We ran vdW-DF on a neutral Ag interstitial in AuAgF6 in P312 (supercell of 24 atoms) (remark: doubtful) and found that its total spin magnetic moment of the cell is 0.001 Bohr magnetons and its largest atomic spin magnetic moment is 0.000 Bohr magnetons.
When Ba2S in P4/nmm is calculated with DFT (LDA), the DOS within ~0.4 eV of E_F is 0.650 states/eV per atom.